Simulation summary

r²SCAN predicts that S interstitial migration in hexagonal VSi2 (P6222) (on the way S takes a site of Si and pushes that atom out, at the highest saddle for diffusion within the (001) plane, S next to 2 V and 6 Si) has a vibrational energy ħω of S in the fixed host (lower of two modes across the path) of 43 meV and a vibrational energy ħω of S in the fixed host (higher of two modes across the path) of 63 meV. r²SCAN predicts that S migration by the interstitial mechanism in WSi2 (I4/mmm) (at the highest saddle for diffusion in three dimensions, S next to 4 Si and 2 W) has a vibrational energy ħω of S in the fixed host (lower of two modes across the path) of 36 meV and a vibrational energy ħω of S in the fixed host (higher of two modes across the path) of 43 meV. r²SCAN gives a S interstitial in orthorhombic Mo2C (Pbcn) (alternative low-energy site, S kicks out a host C atom and occupies its site, coordinated by 6 Mo and 1 C, 0.47 Å from the nearest ideal C position, with host C displaced off-lattice) a vibrational energy ħω of S in the fixed host (lowest of three modes) of 37 meV, a vibrational energy ħω of S in the fixed host (middle of three modes) of 54 meV and a vibrational energy ħω of S in the fixed host (highest of three modes) of 57 meV. r²SCAN gives S migration by the interstitial mechanism in Ta (P42/mnm) (at the highest saddle for diffusion in three dimensions, S next to 7 Ta, host Ta displaced off the lattice sites) a vibrational energy ħω of S in the fixed host (lower of two modes across the path) of 43 meV and a vibrational energy ħω of S in the fixed host (higher of two modes across the path) of 66 meV. RPBE predicts that S trapped at a vacancy in Ni (Fm-3m) (ferromagnetic, S next to 12 Ni) has a vibrational energy ħω of S in the fixed host (lowest of three modes) of 13 meV, a vibrational energy ħω of S in the fixed host (middle of three modes) of 13 meV and a vibrational energy ħω of S in the fixed host (highest of three modes) of 16 meV.